rock-salt LaP (Fm-3m)
functional: PET-MAD-S 1.6 (machine-learned potential)
incompressibility: 78 GPa
expt.: bulk modulus 67 GPa

Ir
functional: GFN1-xTB (tight binding)
incompressibility: 214 GPa
expt.: bulk modulus 341 GPa (fcc, 300 K, neon pressure medium, to 70 GPa, XRD compression)

SnSi9 (R3m, no. 160)
functional: PET-MAD-S 1.6 (machine-learned potential)
incompressibility: 80 GPa

CuAu3 (Pm-3m, no. 221)
functional: SevenNet-l3i5 (machine-learned potential)
incompressibility: 136 GPa

LaPtBi (F-43m, no. 216), lattice fixed to that of LuPtBi
functional: DFT (PBE)
incompressibility: 137 GPa

In2GaP3 (Imm2)
functional: PET-OMat-S (machine-learned potential)
incompressibility: 63 GPa

CsCl-type RhAl
functional: DFT (PBEsol)
incompressibility: 213 GPa

GaAlPSb (Pmm2)
functional: DFT (PBE)
incompressibility: 59 GPa

AlN (Fm-3m)
functional: r²SCAN+SOC
incompressibility: 279 GPa
expt.: bulk modulus 221 GPa (rocksalt)

VTaO4 (Cmmm, no. 65)
functional: MACE-MPA-0 (machine-learned potential)
incompressibility: 184 GPa

Mg4CaO5 (Immm, no. 71)
functional: SevenNet-l3i5+D3(BJ) (machine-learned potential)
incompressibility: 140 GPa

Au7Cu3 (C2, no. 5)
functional: SevenNet-l3i5 (machine-learned potential)
incompressibility: 134 GPa